DFT results

When NiYC (P4₂/mmc) (compare: mixture) is calculated with DFT-PBEsol, the PBEsol band gap is 0.00 eV.